First-principles data

With PBEsol, we obtain for Ag1 Sc1 Se1 Te1 (R-3m, No. 166) an E_f of -0.88 eV/atom.

Calculations on Ti1 Zn3 (P63/mmc, No. 194) with MS2 (remark: doubtful: it includes the strain energy of another functional's geometry) yield an E_f of -0.21 eV/atom.

With MACE-MPA-0 (machine-learned potential), we obtain for C3 N1 Nb6 (R3, No. 146) an E_f of -0.67 eV/atom.

With MACE-MPA-0 (machine-learned potential), we obtain for Al1 Cu2 Ta1 (P4mm, No. 99) an E_f of -0.14 eV/atom.

With HSE06, we obtain for Hf2Zr2C (P-3m1) an E_f of -0.43 eV/atom.

With r2SCAN, we obtain for Ca2 Ga1 Li3 (Cm, No. 8) an E_f of -0.17 eV/atom.

With PET-OMAD-S (machine-learned potential), we obtain for Nb2SiC (P63/mmc) an E_f of -0.64 eV/atom.

With BEEF-vdW, we obtain for K3NaN4Cl2 (Cm) (remark: doubtful: it includes the strain energy of another functional's geometry) an E_f of -0.88 eV/atom.

Calculations on strontium metatantalate (Pbam, No. 55) with MACE-MPA-0 (machine-learned potential) yield an E_f of -3.18 eV/atom.

Calculations on Cu1 Nb1 O6 V1 (P1, No. 1) with r2SCAN (remark: doubtful: it includes the strain energy of another functional's geometry) yield an E_f of -2.26 eV/atom.

Calculations on Sn3GeTe4 (Pm) with r2SCAN+rVV10 yield an E_f of -0.20 eV/atom.

With HSE06, we obtain for TaCoNi (Imma) an E_f of 0.08 eV/atom.

Calculations on ordered FrCs0.5K1.5Br3 (C2/m, No. 12) with r2SCAN+rVV10 yield an E_f of -2.12 eV/atom.

Calculations on Cu1 Hf1 Mn3 Zn1 (R3m, No. 160) with LDA (remark: doubtful: it includes the strain energy of another functional's geometry) yield an E_f of -0.05 eV/atom.

Calculations on Cr8 Hf1 Ta3 (P-4m2, No. 115) with LDA (remark: doubtful: it includes the strain energy of another functional's geometry) yield an E_f of -0.09 eV/atom.

Calculations on Ga1 K2 Se6 Tl1 (Cm, No. 8) with HSE06 yield an E_f of -0.52 eV/atom.

With r2SCAN, we obtain for Ni3 Ru1 Y2 (R-3m, No. 166) an E_f of -0.35 eV/atom.

With r2SCAN, we obtain for Ga1 N1 Ti2 (R3m, No. 160) an E_f of -1.31 eV/atom.

Calculations on Pb1 Sn5 Te6 (C2/m, No. 12) with LDA (remark: doubtful: it includes the strain energy of another functional's geometry) yield an E_f of -0.28 eV/atom.

With r2SCAN+SOC, we obtain for As1 Te2 Tl1 (R3m, No. 160) an E_f of -0.09 eV/atom.

Calculations on Ag5 Fe4 (I4/mmm, No. 139) with LDA (remark: doubtful: it includes the strain energy of another functional's geometry) yield an E_f of 0.37 eV/atom.

Calculations on Pd1 Ti2 W1 (P4/mmm, No. 123) with r2SCAN yield an E_f of -0.36 eV/atom.

Calculations on ordered Mg0.125Hg0.875S0.125Se0.875 (P3m1, No. 156) with PET-OMAD-S (machine-learned potential) yield an E_f of -0.32 eV/atom.

Calculations on Ge2SO3 (P21) with SevenNet-0 (machine-learned potential) yield an E_f of -1.26 eV/atom.

With r2SCAN, we obtain for ScIn3O6 (Pmn21) an E_f of -2.15 eV/atom.

With HSE06, we obtain for Cu2 S3 Si1 (Imm2, No. 44) an E_f of -0.57 eV/atom.

With HSE06, we obtain for Au2 Ba1 Pd1 (R-3m, No. 166) an E_f of -0.56 eV/atom.

With HSE06, we obtain for Mo4 Nb3 Ti1 (P4/mmm, No. 123) an E_f of -0.09 eV/atom.

Calculations on CaScPt2Al (I-4m2) with LDA (remark: doubtful: it includes the strain energy of another functional's geometry) yield an E_f of -1.00 eV/atom.

Calculations on Al3 As2 P1 (I-4m2, No. 119) with vdW-DF3-opt1 yield an E_f of -0.58 eV/atom.

Calculations on Ba1 Lu1 Te2 (R-3m, No. 166) with LDA yield an E_f of -1.50 eV/atom.

With LDA, we obtain for I6 In2 La1 Rb1 (R3, No. 146) (remark: doubtful: it includes the strain energy of another functional's geometry) an E_f of -1.29 eV/atom.